First-principles data

PET-OMAD-S+D3(BJ) (machine-learned potential) predicts that BAsH<sub>5</sub>Br (space group Cmc2<sub>1</sub>) has a cell volume per atom of 13.4 Å^3/atom.
DFT-PBEsol gives Cd<sub>2</sub>PbSiAs<sub>4</sub> (space group I-42m) a cell volume per atom of 26.6 Å^3/atom.